Simulation summary

GGA-PBE predicts that PbFe2O4 [Ama2, no. 40] (remark: not the ground state) has a largest spin moment on one atom of 4.390 μB.